Simulation summary

| formula | functional | remark | result |
|---|---|---|---|
| a-Ge0.32Si0.07Se0.61 | a learned potential | - | ρ_mass 4.135 g/cm^3; atomic density 33.938 atoms/nm³; ⟨CN⟩ 2.765 |
| amorphous Zr67Y33 oxide | r2SCAN+rVV10 | a learned potential made the glass | mass density ρm 5.408 g/cm^3; tensile modulus 133.503 GPa; avg. CN of cations 6.491; average bond distance 2.192 Å; formation energy per atom -3.740 eV/atom |